First-principles data

DFT-r2SCAN run on tetragonal SrMg2Zn2 in I4/mmm, no. 139, (100) slab, 13.3 Å film finished: surface formation energy = 0.80 J/m²
revTPSS run on YHfSb in P4/nmm finished: electronic DOS in a window of about ±0.4 eV centered on the Fermi energy = 0.772 states/eV per atom